Task: estimate the HSEsol result for the (110) surface of tetragonal Pt2RuSc3 (P4/mmm, no. 123) (t_film = 9.3 Å) (remark: doubtful).
Answer: near-Fermi-level density of states (DOS, window half-width ≈ 0.2 eV) 0.382 states/eV per atom

Q: What does PBEsol+DMFT give for hexagonal Fe6ZrGe6 (P6/mmm, no. 191) (remark: not the ground state)?
A: The largest persistent d-electron local moment in the paramagnet is 1.000 Bohr magnetons, the largest instantaneous d-electron local moment is 1.931 Bohr magnetons and the quasiparticle mass renormalization is 2.392.